Computed values

monoclinic HfO2 [No. 14], Ni substituting for Hf (NiHf), net spin 1 μB at charge -1 and 2 μB at charge -2
functional: HISS + one-dimensional multiphonon theory with HSE06 coupling
remark: the spin is unsure; the host also self-traps holes; near or past the s-wave limit, so it only shows fast capture; depends on where the coupling is taken; such values missed their lab check badly, and real capture can be far faster
hole trapping cross-section at 300 K, direct multiphonon mechanism, trap charge -2 before capture: 1.6e-14 cm²

beta-Si3N4, C at an interstitial site (C_i), net spin 2 μB at charge 0 and 1 μB at charge -1
functional: DD-r2SCAN + one-dimensional multiphonon theory with HSE06 coupling
remark: other routes probably dominate; near or past the s-wave limit, so it only shows fast capture; such values missed their lab check badly, and real capture can be far faster
hole trapping cross-section at 300 K, direct multiphonon mechanism, trap charge -1 before capture: 4e-18 cm²